Simulation summary

| Formula | Space group | Case | Method | Remark | Result |
|---|---|---|---|---|---|
| MgSc5Pt4 | P4/mmm | (110) surface, 9.4 Å film | GGA-PBEsol | - | work function 3.7 eV |
| Cr5NiS8 | P-1, no. 2 | - | PET-OMat-S (machine-learned potential) | not the ground state | formation energy -0.6 eV/atom |